compound; system; method; remark; result
Cl2 adsorbed on clean Ge(100)-(2×2), primitive cell, buckled dimers; coverage 0.78 per nm², reacted: split into 2 × Cl (on Ge), 1 Cl-Cl bond opened; r2SCAN+rVV10; -; shortest bond from adsorbate Cl to surface Ge 2.18 Å
NiSi(010) (clean surface, Pnma indexing, b = shortest axis); "C atom (in CH3; bonded to 3 H, and to Si of the surface) of reacted AlHMe2 (split into CH4Al (on Ni and Si) and CH3 (on Si)), surface coverage 0.89 nm⁻²"; r2SCAN+rVV10; "the thin slab distorts; the surface is metastable, as it has a lower form; other products may be lower"; "bonded C–H distance 1.09 Å; adsorbate–substrate bond distance d(C–Si) 1.89 Å; z coordinate relative to the highest non-hydrogen atom of the slab without adsorbate 1.9 Å"
Ru(CO)⁺ + F + 2e⁻ channel in electron ionization of gaseous RuF(CO); -; B2GP-PLYP-D3(BJ)//ωB97X-D3(BJ); not checked against measurements; thermochemical onset at 0 K 11.89 eV
amorphous oxide of In and Ga in the atomic ratio 1:1; "Ga atom (bonded to 5 O; 3.24 Å from the defect) at an O vacancy holding one H (charge +1; as H on metal; the missing O was bonded to 3 In and 1 Ga; nearest metals Ga at 1.8 Å, In at 2.3 Å, In at 2.4 Å, Ga at 3.2 Å and In at 3.3 Å)"; HSE06 on r2SCAN geometries; "such values missed their lab check; a learned potential made the glass"; quadrupole interaction constant C_Q of the ⁷¹Ga nucleus -15.0 MHz
clean ruthenium (0001) surface; "reaction C2H5O* + H2O → EtOH + OH* at a full inhibitor layer of ethanol (bound by EtOH → C2H5O* + ½ H2; 5.7 per nm²), 1.57 nm² supercell, gas pressure 10 Pa"; transition-state theory on rev-vdW-DF2//r2SCAN+rVV10; "r2SCAN+rVV10 missed its lab check on layers' densities and losses; a barrierless path may exist; includes a rearrangement of the surface"; "E_a(from adsorbed state, 250 °C) in the Arrhenius rate law 0.15 eV; common logarithm of the forward reaction rate coefficient (per second, from the adsorbed state) at 250 °C 11.2"
isolated Cu⁰–Sr⁰ atom pair; ΔE = E_pair − ΣE_atom, lowest electronic state identified; scalar-relativistic r2SCAN; not checked against measurements; "two-body interaction energy at 0.25 Å separation 11159.2 eV; two-body interaction energy at 0.3 Å separation 7250.6 eV; two-body interaction energy at 0.35 Å separation 4823.8 eV; two-body interaction energy at 0.4 Å separation 3365.0 eV; two-body interaction energy at 0.45 Å separation 2408.4 eV; two-body interaction energy at 0.5 Å separation 1754.7 eV"
gaseous SiCl2(SMe2); name: dichloro(dimethyl sulfide)silicon; binary-encounter-Bethe (BEB) theory on Hartree-Fock orbitals with an ωB97M-V threshold; not checked against measurements; "total electron ionization cross section at 70 eV 18.7 Å²; total electron ionization cross section at 100 eV 17.7 Å²; total electron ionization cross section at 200 eV 13.6 Å²; total electron ionization cross section at 500 eV 7.73 Å²; total electron ionization cross section at 1000 eV 4.62 Å²"
one CH4 molecule on free-standing monolayer h-BN with a ten-atom hole (two fused rings) whose 8 rim atoms each carry one H; the relaxed defect's two sides differ, and one is called the upper; r2SCAN+rVV10; r2SCAN+rVV10 missed its lab check on the few such cases measured; "E_TS − E_sheet − E_gas for permeation 0.36 eV; adsorption energy (in its physisorption well on the upper side, negative if bound) -0.136 eV; adsorption energy (in its physisorption well on the way out below, negative if bound) -0.142 eV; barrier to pass through the sheet from its physisorption well on the upper side 0.49 eV"